DFT results

Within r2SCAN, Ti3VSi2Ge2 in Pmmm, no. 47 is found to have a heat of formation of -0.41 eV atom⁻¹. Within PBE+U, the manganese tin oxide MnSn9O20 in C2/m, no. 12 is found to have a heat of formation of -2.05 eV atom⁻¹. BaSrRuPbO6 in I-4 was studied in PBE, where its heat of formation equals -1.73 eV atom⁻¹. Within r2SCAN, Hf3VN4 in Imm2 is found to have a heat of formation of -1.71 eV atom⁻¹. the cesium potassium lead iodide CsKPb2I6 in P4/mmm, no. 123 was studied in PET-OMAD-S (machine-learned potential), where its heat of formation equals -1.07 eV atom⁻¹. the indium gallium aluminum antimonide In3Ga2AlSb6 in P3m1, no. 156 was studied in PBEsol, where its heat of formation equals -0.06 eV atom⁻¹. Within WC, Na2Cd3Te4 in P-43m is found to have a heat of formation of -0.49 eV atom⁻¹. Within PBE, the erbium iron germanide ErFeGe in Pmc2_1, no. 26 is found to have a heat of formation of -0.51 eV atom⁻¹.